- U2Tl2O7 in C2/m: r2SCAN computed VBM–CBM gap 1.7 eV
- ThRa2SbO6 in R-3: HSE06 computed VBM–CBM gap 3.0 eV
- NaTaCl6 in P312: r2SCAN computed VBM–CBM gap 3.2 eV
- antimony selenobromide in Pnma: HSE06 computed VBM–CBM gap 1.9 eV; vs observed: band gap = 1.92 eV (single crystal, photoconductivity spectrum)
- SrBaSi2O6 in P21: HSE06 computed VBM–CBM gap 6.3 eV
- GaCuPt2 in I4/mmm: r2SCAN computed VBM–CBM gap 0.0 eV
- NiRb2P2 in Cmcm: HSE06 with spin-orbit coupling computed VBM–CBM gap 1.9 eV
- CuMnTe2O6 in P21/c: HSE06 computed VBM–CBM gap 1.7 eV
- bismuth oxytelluride in I4/mmm: HSE06 computed VBM–CBM gap 0.3 eV
- Na3CsO2 in R-3m: rev-vdW-DF2 computed VBM–CBM gap 1.4 eV
- cesium hexafluorophosphate in R-3: r2SCAN0 computed VBM–CBM gap 11.5 eV
- Pd3Li2O7 in P-3c1: r2SCAN computed VBM–CBM gap 1.5 eV
- Mo2Sc3Rb5Se10 in C2/m: HSE06 computed VBM–CBM gap 2.0 eV
- sodium selenide in P63/mmc: HSE06+D3 computed VBM–CBM gap 2.7 eV
- HfSrS2 in P63/mmc: r2SCAN+rVV10 computed VBM–CBM gap 0.0 eV
- PtLa2O2 in P-3m1: DD-r2SCANH with spin-orbit coupling computed VBM–CBM gap 2.1 eV
- Si2H2S3 in P-421c: r2SCAN+D4 computed VBM–CBM gap 3.6 eV
- lithium calcium silicate in I-42m: an optimally tuned hybrid computed VBM–CBM gap 8.9 eV
- RhAl3O6 in R-3: HSE06 computed VBM–CBM gap 4.5 eV
- BaMgS2O8 in P-3: HSE06 computed VBM–CBM gap 8.1 eV
- Sn4CoLa2 in P-1: r2SCAN computed VBM–CBM gap 0.0 eV
- HfInSe3 in P-3m1: HSE06 computed VBM–CBM gap 1.3 eV
- AlGaTe3 in Cm: HSE06 computed VBM–CBM gap 1.0 eV
- Ag2WS4 in I-42m: HSE06 computed VBM–CBM gap 2.1 eV